## freestanding (-111)-oriented monoclinic HfO2 (P21/c) thin film with a thickness of 6 cation layers, bare, doped with 1 Ta for Hf and 1 N for O per 44 Å² cell, dopants in the second cation layer
r2SCAN+rVV10 results
remark: not checked against measurements
mean effective coordination number (ECoN) of Ta: 6.8
mean Ta–ligand bond length: 2.064 Å
average Bader effective charge of Ta: 2.92 e
mean number of cations bound to N: 4
mean N–ligand bond length: 2.120 Å
average Bader effective charge of N: -1.63 e